formula, symmetry, functional, remark, energy of mixing from CsNa2F3 and CsLi2F3 in the Immm structure [meV/atom]
Cs₂NaLi₃F₆, "C2, No. 5", r2SCAN, doubtful: the cell and its end members may not have kept one structure, 3.365